{"formula": "Mo", "sg": "Im-3m", "case": "C-H pair (interstitial C and interstitial H), 108-site supercell", "xc": "DFT-r2SCAN", "remark": "not checked against measurements; the interaction reaches far, so further shells and periodic images may matter", "binding energy (of the most stable configuration found, positive if they attract) [eV]": 0.098}
{"formula": "Cu", "sg": "Fm-3m", "case": "pair of substitutional vanadium (replacing copper) and interstitial nitrogen atoms, 108-site supercell, pair separation 3.04 Å, 3 common host neighbors, N coordinated by 6 Cu", "xc": "PBEsol on rescaled r²SCAN geometries", "remark": "not checked against measurements; may not be converged with the k-mesh", "binding energy (positive if they attract) [eV]": -0.042}